DFT results

| formula | system | functional | remark | average transverse effective charge Z*T of La [e] | average transverse effective charge Z*T of Zr [e] | average transverse effective charge Z*T of Mo [e] | average transverse effective charge Z*T of O [e] |
|---|---|---|---|---|---|---|---|
| La/Mo co-doped tetragonal ZrO₂ (P42/nmc) with 12.5% La and 6.25% Mo on the cation sites | stress-free, one quasi-random Zr26La4Mo2O64 cell | r²SCAN+rVV10 | the tetragonal cell is distorted, and is tetragonal only on average | 4.29 | 5.46 | 6.17 | -2.68 |